Task: estimate the HSE06 with spin–orbit coupling result for holes in wurtzite BAs (space group P63mc).
Answer: highest power factor over relaxation time (with a coefficient of at least 100 microvolt per K, 300 K) 3.2 ×10¹⁰ W/(m K² s) and highest power factor over relaxation time (with a coefficient of at least 100 microvolt per K, 900 K) 26 ×10¹⁰ W/(m K² s)

Task: estimate the r2SCAN with spin–orbit coupling result for hole transport in AlNaSiO4 (space group P213) (remark: The holes are so heavy that they may hop rather than move in bands, which the calculation assumes).
Answer: highest power factor over relaxation time (300 K) 11 ×10¹⁰ W/(m K² s), highest power factor over relaxation time (600 K) 12 ×10¹⁰ W/(m K² s) and highest power factor over relaxation time (900 K) 11 ×10¹⁰ W/(m K² s)